Computed values

Crystal  Space group  experimental value  Theory  Result
C17H14O3  #36  -  r²SCAN+rVV10  electron DOS mass m_de 4.1 m0; conduction-band effective DOS at room temperature 2.1e+20 cm^-3; energy offset of the second conduction band from the first 0.11 eV; hole effective mass 19 m0; hole DOS effective mass 12 m0; effective density of states in the valence band at room temperature 1e+21 cm^-3
C18H10Cl2N4O4  P-1  -  r²SCAN+rVV10  electron DOS mass m_de 2.5 m0; conduction-band effective DOS at room temperature 9.9e+19 cm^-3; energy offset of the second conduction band from the first 0.05 eV; hole effective mass 4.7 m0; hole DOS effective mass 6.5 m0; effective density of states in the valence band at room temperature 4.2e+20 cm^-3
ZnNiF6  #148  -  r²SCAN+U  electron DOS mass m_de 12 m0; conduction-band effective DOS at room temperature 9.9e+20 cm^-3; energy offset of the second conduction band from the first 0.24 eV; hole effective mass 9.4 m0; hole DOS effective mass 18 m0; effective density of states in the valence band at room temperature 1.9e+21 cm^-3
PbCdNiF6  #163  -  r²SCAN+U  electron DOS mass m_de 0.65 m0; conduction-band effective DOS at room temperature 1.3e+19 cm^-3; energy distance to the next-lowest conduction band with the same spin orientation 0.23 eV; hole effective mass 4.1 m0; hole DOS effective mass 5.6 m0; effective density of states in the valence band at room temperature 3.4e+20 cm^-3
Ba4Ta2O9  P-3c1  -  r2SCAN  electron DOS mass m_de 2.3 m0; conduction-band effective DOS at room temperature 8.7e+19 cm^-3; energy offset of the second conduction band from the first 0.00 eV; hole effective mass 7.3 m0; hole DOS effective mass 11 m0; effective density of states in the valence band at room temperature 9.7e+20 cm^-3
Mg3Sb2  Ia-3  Mg3Sb2 (P-3m1): hole mass = 0.57 m_e (approximate)  r²SCAN+rVV10  electron DOS mass m_de 0.52 m0; conduction-band effective DOS at room temperature 9.4e+18 cm^-3; energy offset of the second conduction band from the first 0.00 eV; hole effective mass 0.74 m0; hole DOS effective mass 2.5 m0; effective density of states in the valence band at room temperature 9.9e+19 cm^-3
Tl2SmHoS4  P2/m  -  r²SCAN+rVV10  electron DOS mass m_de 1.5 m0; conduction-band effective DOS at room temperature 4.8e+19 cm^-3; energy offset of the second conduction band from the first 0.00 eV; hole effective mass 0.36 m0; hole DOS effective mass 0.39 m0; effective density of states in the valence band at room temperature 6.1e+18 cm^-3
Ba3SrCa2S6  #12  -  r²SCAN+rVV10  electron DOS mass m_de 1.1 m0; conduction-band effective DOS at room temperature 2.8e+19 cm^-3; energy offset of the second conduction band from the first 0.57 eV; hole effective mass 0.98 m0; hole DOS effective mass 1.1 m0; effective density of states in the valence band at room temperature 2.9e+19 cm^-3
RbKNpO4  #107  -  r2SCAN  electron DOS mass m_de 7.8 m0; conduction-band effective DOS at room temperature 5.5e+20 cm^-3; energy distance to the next-lowest conduction band with the same spin orientation 0.00 eV; hole DOS effective mass 42 m0; effective density of states in the valence band at room temperature 6.8e+21 cm^-3; energy offset ΔE to the next same-spin valence band 0.45 eV
GeTe2  #122  -  r²SCAN+rVV10  electron DOS mass m_de 0.60 m0; conduction-band effective DOS at room temperature 1.2e+19 cm^-3; energy offset of the second conduction band from the first 0.00 eV; hole effective mass 0.46 m0; hole DOS effective mass 0.45 m0; effective density of states in the valence band at room temperature 7.6e+18 cm^-3
Mg2Mn3O7  #2  -  r²SCAN+U  electron DOS mass m_de 1.3 m0; conduction-band effective DOS at room temperature 3.7e+19 cm^-3; energy distance to the next-lowest conduction band with the same spin orientation 0.19 eV; hole effective mass 6.8 m0; hole DOS effective mass 6.2 m0; effective density of states in the valence band at room temperature 3.9e+20 cm^-3
RaMn2O4  #11  -  r²SCAN+U  electron DOS mass m_de 9.1 m0; conduction-band effective DOS at room temperature 6.9e+20 cm^-3; energy distance to the next-lowest conduction band with the same spin orientation 0.00 eV; hole effective mass 1.1 m0; hole DOS effective mass 2.7 m0; effective density of states in the valence band at room temperature 1.1e+20 cm^-3
NaFeGaH6  P312  -  r2SCAN  electron DOS mass m_de 1.7 m0; conduction-band effective DOS at room temperature 5.4e+19 cm^-3; energy offset of the second conduction band from the first 1.28 eV; hole effective mass 25 m0; hole DOS effective mass 29 m0; effective density of states in the valence band at room temperature 3.8e+21 cm^-3
Tl3Bi2Cl9  P321  -  r²SCAN+rVV10  electron DOS mass m_de 2.6 m0; conduction-band effective DOS at room temperature 1.1e+20 cm^-3; energy offset of the second conduction band from the first 0.00 eV; hole effective mass 1.3 m0; hole DOS effective mass 2.1 m0; effective density of states in the valence band at room temperature 7.6e+19 cm^-3
TlAgSr2Br6  #146  -  r²SCAN+rVV10  electron DOS mass m_de 0.87 m0; conduction-band effective DOS at room temperature 2e+19 cm^-3; energy offset of the second conduction band from the first 1.17 eV; hole effective mass 2.1 m0; hole DOS effective mass 4.8 m0; effective density of states in the valence band at room temperature 2.6e+20 cm^-3
Li3Mg5PbSb3  #160  -  r²SCAN+rVV10  electron DOS mass m_de 0.65 m0; conduction-band effective DOS at room temperature 1.3e+19 cm^-3; energy offset of the second conduction band from the first 0.41 eV; hole effective mass 0.47 m0; hole DOS effective mass 1.2 m0; effective density of states in the valence band at room temperature 3.4e+19 cm^-3
Cs2MgMnCl6  #225  -  r²SCAN+U+rVV10  electron DOS mass m_de 0.40 m0; conduction-band effective DOS at room temperature 6.3e+18 cm^-3; energy distance to the next-lowest conduction band with the same spin orientation 0.18 eV; hole effective mass 2.1 m0; hole DOS effective mass 3.1 m0; effective density of states in the valence band at room temperature 1.4e+20 cm^-3
Ti2Ru3As2  R3m  -  r2SCAN  electron DOS mass m_de 2.1 m0; conduction-band effective DOS at room temperature 7.4e+19 cm^-3; energy offset of the second conduction band from the first 0.35 eV; hole effective mass 0.45 m0; hole DOS effective mass 0.86 m0; effective density of states in the valence band at room temperature 2e+19 cm^-3
RbAg2F3  #59  -  r2SCAN  electron DOS mass m_de 0.51 m0; conduction-band effective DOS at room temperature 9e+18 cm^-3; energy offset of the second conduction band from the first 0.90 eV; hole effective mass 2.2 m0; hole DOS effective mass 6.5 m0; effective density of states in the valence band at room temperature 4.1e+20 cm^-3
BaSrMgSe3  #62  -  r²SCAN+rVV10  electron DOS mass m_de 0.51 m0; conduction-band effective DOS at room temperature 9.1e+18 cm^-3; energy offset of the second conduction band from the first 0.14 eV; hole effective mass 1.3 m0; hole DOS effective mass 2.1 m0; effective density of states in the valence band at room temperature 7.7e+19 cm^-3
GdHS  #187  -  r2SCAN  electron DOS mass m_de 0.45 m0; conduction-band effective DOS at room temperature 7.5e+18 cm^-3; energy distance to the next-lowest conduction band with the same spin orientation 0.56 eV; hole effective mass 0.34 m0; hole DOS effective mass 0.43 m0; effective density of states in the valence band at room temperature 7e+18 cm^-3
K3GaS3  P21/c  -  r²SCAN+rVV10  electron DOS mass m_de 0.35 m0; conduction-band effective DOS at room temperature 5.2e+18 cm^-3; energy offset of the second conduction band from the first 0.23 eV; hole effective mass 4.9 m0; hole DOS effective mass 6.5 m0; effective density of states in the valence band at room temperature 4.2e+20 cm^-3
FrSr2Nb3O10  #123  -  r2SCAN  electron DOS mass m_de 0.88 m0; conduction-band effective DOS at room temperature 2.1e+19 cm^-3; energy offset of the second conduction band from the first 0.52 eV; hole effective mass 3.3 m0; hole DOS effective mass 6.7 m0; effective density of states in the valence band at room temperature 4.4e+20 cm^-3
SrCuV2O7  #62  -  r2SCAN  electron DOS mass m_de 5.2 m0; conduction-band effective DOS at room temperature 2.9e+20 cm^-3; energy distance to the next-lowest conduction band with the same spin orientation 0.00 eV; opposite-spin CB edge relative to the overall CB minimum 1.16 eV; hole effective mass 26 m0; hole DOS effective mass 16 m0